## Hf2WAl2Ga in C2/m, +2.25% shear strain between [001] and [010]
DFT-HSE06 results
electronic DOS in a window of about ±0.2 eV centered on the Fermi energy: 0.437 states/eV per atom
strain energy Es: 2.686 meV atom⁻¹
shear stress component: 2.212 GPa

## Ti₃Pd₄ in I4/mmm, no. 139
PET-OMat-S (machine-learned potential) results
remark: doubtful: the cell is unstable against strain in DFT
stiffness matrix element C44: 68.46 GPa
Poisson's ratio (Voigt–Reuss–Hill average): 0.356

## C₅H₁₂Cl₂N₄OZn in P-1, no. 2, at a pressure of 6 GPa
rVV10 results
remark: without LO-TO splitting
highest Γ-point phonon frequency: 3420 cm-1

## AgScSe₂ in P3m1, no. 156
DFT-r2SCAN results
calculated band gap: 1.4 eV

## ScTi₂BiO₆ in I4mm, no. 107
PET-OMat-S (machine-learned potential) results
minimum optical phonon frequency ω_min at the Γ point (imaginary modes negative): 42.86 cm-1

## Sc₄BiSe₃ in I4/mmm, no. 139
DFT-HSE06 results
formation energy from the elements: -1.5 eV atom⁻¹

## Tl2SeCl4Br2 in I4/mmm
DFT-HSE06 results
cell length a: 7.201 Å
cell length c: 10.35 Å
mass density: 4.882 g/cc
mean nearest-neighbour (NN) spacing: 2.698 Å

## Mo₂W₂PdPt₇ in Pmm2, no. 25, biaxially strained by +1.5% in the (001) plane
DFT-r2SCAN results
cell length a: 2.806 Å
unit-cell edge length b: 4.022 Å
cell length c: 16.43 Å
mass density: 18.19 g/cc
mean nearest-neighbour (NN) spacing: 2.717 Å
smallest first-neighbour distance of platinum: 2.690 Å

## CrGaB₂O₆ in R-3, no. 148, up-up-down spin configuration
DFT-r2SCAN results
maximum atom-resolved spin moment: 2.880 μ_B
magnetic energy difference ΔE vs. the FM-start calculation: 0.456 meV per Cr atom

## YAgSe2 in C2/m, -1.5% biaxial strain in the (100) plane
TPSSh results
calculated minimum direct energy gap: 2.285 eV

## BaCeCo₂O₆ in P4/mmm, no. 123
DFT-PBEsol results
electronic DOS in a window of about ±0.2 eV centered on the Fermi energy: 0.849 states/eV per atom
spin polarization P close to the Fermi level: -69.49 %

## Cr2Ru3Rh3Zn4 in Pmmm
DFT-r2SCAN results
electronic DOS in a window of about ±0.4 eV centered on the Fermi energy: 0.749 states/eV per atom
spin polarization P close to the Fermi level: 30.47 %
maximum atom-resolved spin moment: 2.160 μ_B

## CrCo2Ge in Fm-3m, -4.5% biaxial strain in the (110) plane, other dimensions held
DFT-PBEsol results
orbital part of the moment on the most strongly magnetic element: -0.006 μ_B
mean in-plane stress σ∥ (positive = tensile): -32.23 GPa

## ScTi₂NiO₆ in R3, no. 146
MS0 results
maximum atom-resolved spin moment: 1.693 μ_B

## Au4SnGeSb2 in Cmmm
vdW-DF-C09 results
remark: doubtful: it includes the strain energy of another functional's geometry
ΔE relative to the P2/m configuration: -0.150 meV atom⁻¹

## B20 PtAl in P2₁3, no. 198, uniaxial strain ∥ [110]: +1.5%
DFT-HSE06 results
mean atomic volume: 15 Å³/atom

## CaLaZn in I4mm, no. 107, uniaxial strain ∥ [100]: +0.8%
DFT-PBEsol results
mean atomic volume: 29 Å³/atom

## Ti6PtIn in Pm-3, at 1.5 GPa
DFT-r2SCAN results
mean atomic volume: 17 Å³/atom

## LiLuNiGe in F-43m, no. 216
EV93 results
directional harmonic mean hole mass ⟨1/mh*⟩⁻¹: 0.282 m0

## LaTiPt₂Ge₂ in P-3m1, no. 164
DFT-r2SCAN results
mass density: 10.42 g/cc
mean nearest-neighbour (NN) spacing: 2.677 Å
cell length a: 4.320 Å
cell length c: 7.118 Å
⟨dNN⟩ (Pt site, 7-fold coordination): 2.665 Å

## CrOCl, sheet, +1% uniaxial strain in its plane, at right angles to a shortest lattice vector, other dimensions held
DFT-PBEsol results
CBM depth below vacuum: 5.0 eV

## TiVSn₂S₈ in P2/m, no. 10, biaxially strained by +1% in the (001) plane
r²SCAN+D3(BJ) results
largest S–ligand distance in the first coordination shell: 2.574 Å
perpendicular strain ε⊥ along the (001) normal: -0.371 %

## In2AlP2As in Cm, on the lattice of In2GaP2As
DFT-r2SCAN results
mean nearest-neighbour (NN) spacing: 2.450 Å
⟨dNN⟩ (Al site, 4-fold coordination): 2.411 Å

## Pb3Hg2S4Se in I-4m2
DFT-HSE06 results
mass density: 6.307 g/cc
mean nearest-neighbour (NN) spacing: 2.733 Å
cell length a: 4.444 Å
cell length c: 32.79 Å
⟨dNN⟩ (Pb site, 4-fold coordination): 2.846 Å

## CaSeO₄ in I4₁/a, no. 88, at the lattice parameters of CaMoO₄
DFT-PBEsol results
CBM effective mass: 0.53 m0

## ScCoTiSi₂ in C2/m, no. 12
DFT-PBEsol results
electronic DOS in a window of about ±0.2 eV centered on the Fermi energy: 0.588 states/eV per atom

## Sn₂Ta₂Se₇Te in Pm, no. 6
r²SCAN+D3(BJ) results
calculated band gap: 0.0 eV

## stannite-type Cu₂CdSnTe₄
DFT-r2SCAN results
formation energy from the elements: -0.3 eV atom⁻¹

## CuTl5 in P4/mmm
DFT-r2SCAN results
mean atomic volume: 26 Å³/atom

## B1-MoN in Fm-3m, no. 225
SevenNet-0 (machine-learned potential) results
formation energy from the elements: -0.2 eV atom⁻¹
experiment: MoN (phase not stated): formation enthalpy = -17 kcal/mol

## InGa7Se7S in P3m1
rev-vdW-DF2 results
CBM effective mass: 0.10 m0

## Sn₂Pb₃Si₃ in Amm2, no. 38, biaxially strained by +1.5% in the (001) plane
LAK results
calculated band gap: 0.0 eV